Calculated properties

1. Na2AcLaSe4 (P2/m): DD-RSH-CAM theoretical lowest direct band-gap energy E_dir 3.472 eV